{"formula": "ordered In0.5Ga1.5NSb", "sg": "C2", "case": "zinc on the indium site, 1 in every 4 substituted", "xc": "GAM", "density of states N(E) averaged over approximately EF ± 0.4 eV [states/eV per atom]": 0.194}
{"formula": "Zr3Ru3Ge2Si", "sg": "P-62m", "xc": "HISS", "calculated VBM–CBM gap [eV]": 0.0}
{"formula": "ZrInSb2", "sg": "Amm2", "case": "titanium on the zirconium site, 1 in every 6 substituted", "xc": "r2SCAN+rVV10", "substitution energy E_sub [eV]": 1.1}
{"formula": "Ca5As4P4", "sg": "C2/m", "case": "neutral calcium-site vacancy (site 2 of 3), 26-atom supercell, referenced to the pure elements", "xc": "DFT-r2SCAN", "defect formation energy [eV]": 5.0}
{"formula": "ScOCl", "sg": "Pmmn", "case": "2D sheet, 2-layer", "xc": "rVV10", "ionisation energy [eV]": 8.4}
{"formula": "MgTi5 (11-20) surface", "sg": "P-6m2", "case": "4.4 Å slab", "xc": "DFT-PBEsol", "surface formation energy [J m-2]": 1.8}
{"formula": "Fr2NaInF6 (110) surface", "sg": "Fm-3m", "case": "9.5 Å slab", "xc": "DFT-PBEsol", "electron affinity χ [eV]": 2.8}
{"formula": "alpha-Zn3P2", "sg": "P42/nmc", "case": "titanium on the zinc site (site 1 of 3), 1 in every 24 substituted", "xc": "DFT (LDA)", "remark": "doubtful: it includes the strain energy of another functional's geometry", "substitution energy E_sub [eV]": -0.6}